Task: estimate the r²SCAN+rVV10 with HSE06 band edges result for an I41/amd Mo2N(001)/Fm-3m BaO(100) Schottky contact (remark: this method failed a lab check: a barrier's change between two metals on one substrate).
Answer: electron barrier 0.16 eV and hole barrier 3.06 eV

Task: estimate the r²SCAN with HSE06 band edges result for NbPt2 on H-terminated diamond(001) (remark: this method failed its lab check).
Answer: electron barrier 4.94 eV and hole barrier 0.35 eV

Q: What does r²SCAN+rVV10 give for P-3m1 La2O3(0001)/Pmn21 Cu2MgSiSe4(010)?
A: The work of separation is 0.79 J/m², the shortest distance across is 2.00 Å and the interface dipole is -1.12 eV.

Q: What does r2SCAN give for HfO2 with a MgRu metal gate (remark: a learned potential made the glass)?
A: The work function of the parted electrode is 3.333 eV and the unrelaxed work of separation is 2.246 J/m².

Task: estimate the r²SCAN+rVV10 result for Pm-3n Mo3Ga(110)/Pbam PbZrO3(100).
Answer: shortest distance across 1.95 Å and interface dipole 0.97 eV

Task: estimate the r²SCAN+rVV10 result for P42/mnm IrO2(110)/Fm-3m NdSb(100).
Answer: work of separation 2.40 J/m², shortest distance across 2.27 Å and contact potential 2.09 eV

Task: estimate the r²SCAN+rVV10 with dielectric-dependent hybrid r²SCAN band edges result for the F-43m CuBr(100)/F-43m BeTe(100) heterointerface, lattice match 2 (remark: not checked against measurements).
Answer: valence offset (film less substrate) -0.27 eV and conduction offset (film less substrate) -0.32 eV

Task: estimate the r²SCAN+rVV10 with HSE06 band edges result for the I-42d AgInS2(110)/Fm-3m KH(110) heterointerface.
Answer: valence offset (film less substrate) 1.44 eV and conduction offset (film less substrate) -1.62 eV

Task: estimate the r²SCAN+rVV10 result for Fe(110) on Ta3N5(110) (pseudobrookite structure).
Answer: spacing 1.49 Å

Task: estimate the r2SCAN result for ZrO2 with a crystalline WZrN2 metal gate (remark: a learned potential made the glass; this method failed its lab check).
Answer: effective work function 4.016 eV

Task: estimate the r²SCAN+rVV10 result for C2/m CuAl(11-2)/F-43m HfPdSn(110) (remark: this method failed a lab check: work of separation).
Answer: work of separation 2.84 J/m²

Q: What does r²SCAN+rVV10 with HSE06 band edges give for a Pm-3m NiAl(110)/I4/mmm Sr2TiO4(001) Schottky contact (remark: this method failed a lab check: a barrier's change between two metals on one substrate)?
A: The electron barrier is 0.21 eV and the hole barrier is 3.32 eV.